DFT results

When magnesium cadmium zinc oxide (MgCd₂ZnO₄) [Imma] is calculated with r2SCAN shifted to the HSE06 gap, the calculated excess of the optical onset over the energy gap is 1.30 eV, the direct-transition absorption onset at α = 10 × 10⁴ cm⁻¹ is 3.70 eV, the direct-transition absorption coefficient α(589 nm) is 0.016 per μm and the photovoltaic efficiency limit of a 0.5 μm film from direct optical transitions is 3.0 %.

When Cs2LiAlBr6 [Fm-3m] is calculated with r2SCAN+rVV10 shifted to the HSE06 gap, the static refractive index n(0) is 1.85, the high-frequency relative permittivity is 3.44, the refractive index at 589 nm is 1.89, the Abbe no. is 32, the direct-transition absorption onset at α = 1 × 10⁴ cm⁻¹ is 4.01 eV and the calculated excess of the optical onset over the energy gap is 0.42 eV.

We ran r2SCAN+rVV10 on niobium selenide (Nb₂Se₃) [C2/m] and found that its Bader volume averaged over Nb sites is 14.6 Å³ and its Bader volume averaged over Se sites is 27.7 Å³.

We ran r2SCAN+rVV10 on Cs3LaBi2Se6 [C2/m] and found that its Bi NQCC (absolute value) is 25.9 MHz and its Bi NQR frequency ν_NQR (highest line) is 4.31 MHz.

We ran r2SCAN+U on LiTlNpCl6 [P-31c] and found that its spin splitting between the valence band edges is 0.05 eV and its absolute difference between majority- and minority-spin CBM energies is 0.69 eV.

We ran r2SCAN+rVV10 on Ca2(CN2)I2 [C2/m] and found that its m_e* at 2° from the (100) plane normal is 0.54 m_e, its electron m* (∥ b) is 2.2 m_e and its electron m* at 2° relative to the c axis is 2.8 m_e.

When Li₄Ge₉O₂₀ [C2] is calculated with r2SCAN meta-GGA, the hole effective mass along b is 4.0 m_e, the hole effective mass at 4 degrees from the crystallographic a direction is 14 m_e and the valence-band hole effective mass at an angle of 4° to the reciprocal axis c* is 24 m_e.

When YAt2Br [C2/m] is calculated with r2SCAN+rVV10 shifted to the HSE06 gap, the direct-transition absorption onset at α = 1 × 10⁴ cm⁻¹ is 3.50 eV, the calculated excess of the optical onset over the energy gap is 0.40 eV, the direct-transition absorption onset at α = 10 × 10⁴ cm⁻¹ is 3.80 eV, the direct-transition absorption coefficient α(589 nm) is 0.00 per μm and the photovoltaic efficiency limit of a 0.5 μm film from direct optical transitions is 1.3 %.